Simulation summary

According to PET-OMat, quasi-harmonic to first order (on a structure that the potential relaxed and DFT didn't), Ga2Dy2As (space group R-3m) has a mean linear thermal expansion at 300 K by a learned potential of 12.4 10⁻⁶/K, a mean Grüneisen parameter at 300 K by a learned potential of 1.46, a thermal expansion along a at 300 K by a learned potential of 7.2 10⁻⁶/K, a thermal expansion along b at 300 K by a learned potential of 7.2 10⁻⁶/K and a thermal expansion along c at 300 K by a learned potential of 22.6 10⁻⁶/K.
At the r2SCAN level, BaTlInGa2 (space group I-4m2) shows a volume of 26.7 Å³ per atom.
At the r2SCAN level, BAsO3 (space group R3c) (remark: without LO-TO splitting) shows a top optical phonon of 1224 cm⁻¹.
According to r²SCAN+rVV10, K2TeO3 (space group P63) has an energy of formation of -1.65 eV per atom.
At the r2SCAN level, Zr6OsPb2 (space group P-62m) shows a lowest plasma frequency of any direction of 2.15 eV, a highest plasma frequency of any direction of 4.87 eV, a root-mean-square Fermi velocity of 2.92 10⁵ m/s, a resistivity times mean free path of 14.5 10⁻¹⁶ Ω m², a resistivity times mean free path, along the best axis of 7.4 10⁻¹⁶ Ω m² and a resistivity times mean free path, along the worst axis of 27.4 10⁻¹⁶ Ω m².
At the r2SCAN level, Hg2Ba4P (space group P4/mmm) shows a density of 6.27 g/cm³ and a cohesive energy of 2.50 eV/atom.
According to r2SCAN, GaAgLa (space group I41md) has an energy of formation of -0.48 eV per atom.
At the r2SCAN level, CdSrC4 (space group Fmmm) (wavelength: 450, thickness: 10) shows a least plasma energy over polarisations of 1.41 eV, a ratio of the second-greatest to the greatest of the three principal plasma energies of 0.99, a reflectance at 450 nm of 46 %, a plasmonic quality −ε1/ε2 at 450 nm of 0.23, a lightness L* of 79 and a redness a* of -1.
At the r²SCAN+rVV10 level, BeSrSi (space group Immm) (remark: the magnetic order is undecided) shows a largest atomic moment of 0.03 μB, a magnetisation of 0.02 T, a size of the spin polarisation at Fermi level of 47 % and a lead of parallel spins over the best other order of 1.5 meV per magnetic atom.
At the r2SCAN level, Zn2AuPt (space group P4/mmm) shows a volume of 14.9 Å³ per atom.
At the HSE06 level, La4Ge3S12 (space group R3c) shows a computed least direct gap of 3.06 eV.
According to HSE06, MoWTe3Se (space group Pm) has a computed band gap of 1.09 eV.
According to PBE, BiSn2Sr (space group P4/mmm) has a volume of 30.5 Å³ per atom.
According to HSE06, TaO2F (tantalum dioxyfluoride) (space group Pmma) (remark: without LO-TO splitting) has a top optical phonon of 988 cm⁻¹.
According to r²SCAN, for the best-conducting or the mean polarisation, LiMgIn2 (space group P4/mmm) has an energy of the lowest plasmon for the best-conducting or the mean polarisation of 11.54 eV.
According to r²SCAN+rVV10, SnLi2SiS4 (space group I-42m) has a net moment of 0.00 μB per atom.